Calculated properties

| Formula | Space group | Case | Theory | E_vac − EF [eV] |
|---|---|---|---|---|
| CsAu9Ga16 | P4/mmm | (001) surface | r²SCAN+rVV10 | 1.50 |
| Ba2PtIn2As3 (11-20) | No. 187 | - | r²SCAN+rVV10 | 3.64 |
| Sr2AlRhO6 | P63mc | (10-10) surface | r2SCAN meta-GGA | 4.15 |
| CoNiGe4 (112) | No. 123 | treated as non-magnetic | r2SCAN meta-GGA | 4.83 |
| BiTe | Fm-3m | (211) surface | r²SCAN+rVV10 | 4.27 |
| Sc6GeSe5 (131) | No. 12 | - | r2SCAN meta-GGA | 3.09 |
| Rh5Si3 (101) | No. 55 | - | DFT (PBEsol) | 4.51 |
| rock-salt dysprosium monoarsenide (100) | - | - | DFT (PBEsol) | 4.13 |